Calculated properties

| compound | case | functional | remark | result |
|---|---|---|---|---|
| amorphous indium zinc oxide with an atomic In:Zn ratio of 5:1 | In atom (bonded to 5 O; to 6 O without the defect; 2.96 Å from the defect) at an O vacancy (charge +2; the missing O was bonded to 4 In; nearest metals In at 1.8 Å, In at 2.4 Å, In at 2.9 Å, In at 3.0 Å and Zn at 3.2 Å) | HSE06 on r²SCAN geometries | such values missed their lab check, which had only other elements; a learned potential made the glass | C_Q(¹¹⁵In) 173 MHz |
| amorphous indium gallium oxide with an atomic In:Ga ratio of 2:1 | In atom (bonded to 4 O; 3.43 Å from the defect) at an O vacancy holding one H (charge -1; as H on metal; the missing O was bonded to 4 In; nearest metals In at 2.0 Å, In at 2.2 Å, In at 2.4 Å, In at 2.6 Å and Ga at 3.4 Å) | DFT-r2SCAN | such values missed their lab check, which had only other elements; a learned potential made the glass; it may ionize in a larger cell; metals trap two of the electrons, and in HSE06 such forms are almost never as stable as charge +1; includes a lasting rearrangement of the glass | C_Q(¹¹⁵In) -121 MHz; η_Q 0.74 |